formula; system; functional; remark; result
hydroxylated monoclinic ZrO2(001) with 7.5×10¹⁴ cm⁻² bridging OH groups; reaction O-H* + HfCl4 → O-HfCl3* + HCl (first ligand exchange), 1.07 nm² cell; r2SCAN+rVV10; -; Hf-O bond length of the newly formed bond in the product 1.97 Å
a-Al2O3 (7.2 OH/nm²); reaction O-H* + Hf(NEtMe)4 → O-Hf(NEtMe)3* + HNEtMe (Hf(NEtMe)4 = tetrakis(ethylmethylamido)hafnium), 2.22 nm² cell; r2SCAN+rVV10; "one patch of a glass that a learned potential made; the slab has a lower form"; length of the new Hf-O bond in the product 2.29 Å
α-cristobalite SiO2(101) with 4.9 single silanols per nm²; "reaction O-Hf(OMe)3* + H2O + H2O → O-Hf(OH)(OMe)2* + MeOH + H2O (co-reactant's ligand exchange; following O-H* + Hf(OMe)4 → O-Hf(OMe)3* + MeOH; the grafted Hf is bonded to one O and one OH of the surface), 1.63 nm² cell"; r2SCAN+rVV10; -; Hf-O bond length of the newly formed bond in the product 2.04 Å
a-Ta2O5 (4.7 OH/nm²); reaction O-H* + HfCp(NMe2)3 → O-Hf(C5H5)(NMe2)2* + HNMe2 (first ligand exchange), 1.27 nm² cell; r2SCAN+rVV10; one patch of a glass that a learned potential made; length of the newly formed Hf–O bond in the product 2.02 Å